* ZrTiO4 in Cmmm, -1% biaxial strain in the (001) plane: vdW-DF-C09 (remark: doubtful) CBM effective mass 0.91 m₀
* hexagonal Ge3 Si1 in P-6m2, #187, +2% uniaxial strain along [1-100]: PBEsol (remark: without LO-TO splitting) top zone-centre optical mode 446 1/cm
* TaRe in Cmmm: r2SCAN atomic volume 16.1 Å³ per atom
* trigonal Cd3 Se1 Te2 in P3m1, #156, at 1.5 GPa: PET-MAD-S 1.6 (machine-learned potential) atomic volume 32.0 Å³ per atom
* SnGeSeTe in P4/mmm: LDA atomic volume 25.7 Å³ per atom
* monoclinic Co1 Ni3 Si4 in Pm, #6: SevenNet-l3i5 (machine-learned potential) formation enthalpy -0.52 eV atom⁻¹
* monoclinic As1 S1 Se2 Tl3 in Cm, #8, +2.25% biaxial strain in the (001) plane, other dimensions held: HSE06@PBE (remark: doubtful: the step to a band edge, which was taken from another method's bands, may not hold here) theoretical VBM–CBM gap 1.00 eV
* Mn2CoNiSb2 in R3m: PW91 (remark: doubtful: the average over energy may be far from the value at the Fermi level itself, and can even change the other way) electronic DOS in a window of about ±0.2 eV centered on the Fermi energy 0.435 states/eV per atom, electron spin polarization in an energy window around E_F 76.00 %
* monoclinic C2 Hf3 N3 Si1 Zr3 in Cm, #8, -0.8% biaxial strain in the (001) plane: PBEsol electronic DOS in a window of about ±0.4 eV centered on the Fermi energy 0.279 states/eV per atom, strain energy per atom 2.293 meV atom⁻¹, mean biaxial stress (tension positive) -3.362 GPa
* tetragonal Ag1 F6 Fe1 Ni1 in P42nm, #102: PBE+U maximum atom-resolved spin moment 4.400 μB
* Fe3Co3Mg2C2 in P4mm, +1% uniaxial strain along [110], other dimensions held: LDA electronic DOS in a window of about ±0.2 eV centered on the Fermi energy 0.816 states/eV per atom, electron spin polarization in an energy window around E_F -62.80 %, maximum atom-resolved spin moment 1.382 μB
* hexagonal N2 Nb1 Ta1 in P-6m2, #187, -0.5% biaxial strain in the (0001) plane: PBEsol theoretical VBM–CBM gap 0.00 eV
* Na2CuCrF6 in Pnnm: PBE+U lattice constant a 5.396 Å, unit-cell parameter b 5.403 Å, cell parameter along the c axis 9.581 Å
* tetragonal Mn2 O1 Se1 in P-4m2, #115, +2% biaxial strain in the (001) plane: PBEsol lattice constant a 3.724 Å, cell parameter along the c axis 4.569 Å, mass density 5.369 g/cm³, average nearest-neighbor distance ⟨d_NN⟩ 2.097 Å, minimum first-shell distance around Se 2.486 Å, longest Se–neighbour distance in the first coordination sphere 2.486 Å
* tetragonal Al4 Sr1 in I4/mmm, #139, +1.6% biaxial strain in the (100) plane, other dimensions held: r2SCAN (remark: without LO-TO splitting) top zone-centre optical mode 346 1/cm
* monoclinic C2 Co3 Ni1 in Pm, #6: PBEsol electronic DOS in a window of about ±0.2 eV centered on the Fermi energy 0.612 states/eV per atom